First-principles data

Q: What does ωB97M-V/SMD//B3LYP-D4 give for the intermediate in the aqueous cleavage of the Si-O bond of Si(OH)2-O in the ring Si(OH)2O(Si(OH)2O)3 (a cluster model of SiO2) by OH⁻ (3 further explicit waters, etchant at 1 mol/L, associative path; at this point: adduct)?
A: The bond order (Wiberg) of the Si–O linkage to the departing fragment is 0.64, the intrinsic atomic orbital partial charge on the central silicon atom is 1.87 e and the IAO charge on the leaving O is -1.02 e.

Q: What does PBE0-D3(BJ)//ωB97X-D3(BJ) give for electron-attachment-induced dissociation of gaseous InF3(thf) into F and a loose complex of fragments with overall formula InF2(thf)⁻ (thf: tetrahydrofuran) (remark: not checked against measurements)?
A: The thermochemical threshold at 0 K is 1.97 eV.

Task: estimate the HSE06 on r²SCAN geometries result for an O atom (bonded to 3 In; 2.63 Å from the defect) at an O vacancy holding two H (charge +2; as one H on metal and a hydroxyl; the missing O was bonded to 2 In and 1 Ga; nearest metals Ga at 1.9 Å, In at 2.0 Å, In at 2.3 Å, Ga at 3.3 Å and Zn at 3.6 Å) in melt-quenched amorphous InGaZnO4 (quench rate 3 K/ps) (remark: such values missed their lab check; a learned potential made the glass).
Answer: ¹⁷O quadrupole coupling constant (C_Q) 4.67 MHz

Task: estimate the r²SCAN+rVV10 result for the reaction Si-O + NH3 → Si-NH2 + H-O of one molecule with one Si-O bond in amorphous SiOₓ with x = 1.75 (modelled as Si40O70) (at one 1.63 Å bond picked for a low transition state, with the attacked Si bonded to 4 O, and the leaving O to 2 Si at an angle of 137° to the bond, before the molecule comes) (remark: the glass is a bond-switching model).
Answer: Bader charge on Si at the site of attack 3.27 e and Bader charge of the leaving oxygen -1.62 e

Q: What does r²SCAN give for titanium mononitride (TiN) [Fm-3m] (under [111] uniaxial tensile stress)?
A: The initial modulus of elasticity is 458 GPa.

Q: What does PBEsol on rescaled r²SCAN geometries give for interstitial N (N_i) diffusion in rhodium silicide (RhSi) [Pnma] (remark: not checked against measurements)?
A: The classical migration barrier in the [010] direction (no zero-point correction) is 0.88 eV and the diffusion barrier along [010] with r2SCAN zero-point correction is 0.84 eV.

Q: What does HISS give for self-trapped holes (a peroxide at charge +2) in amorphous In-Ga-Zn oxide (In:Ga:Zn = 3:1:1) (on atoms within a few Å of an O site at the top of the valence band, originally bonded to Zn at 1.93 Å, In at 2.15 Å, In at 2.22 Å, In at 2.26 Å) (remark: a learned potential made the glass; not checked against measurements, and a related check on crystals missed; a single hole may be bound too weakly; one site in one model; includes a lasting rearrangement of the glass)?
A: The effective electron correlation energy (U) is -1.78 eV.

Q: What does r²SCAN + transition-state theory with a kT/h prefactor give for a Ga dangling bond (backed by three N) near the interface of Si3N4 on the polar faces of GaN (0.6 Å into the GaN from interface 1, the Ga face, (0001), of GaN against Si3N4, total charge 0, reaction: among the atoms of Ga-H + HF, a step that breaks Ga-H, Ga-F, Si-F and N-H and forms Ga-F and H-H) (remark: one path at one site in one model; a more direct path may be much lower; not checked against measurements)?
A: The log10 of the forward rate constant (s⁻¹) from the ZPE-corrected barrier at 125 °C is -5.1, the log10 of the forward rate constant (s⁻¹) from the ZPE-corrected barrier at 400 °C is 2.5, the log10 kr (s⁻¹, ZPE-corrected, T = 125 °C) is -0.4 and the log10 kr (s⁻¹, ZPE-corrected, T = 400 °C) is 5.2.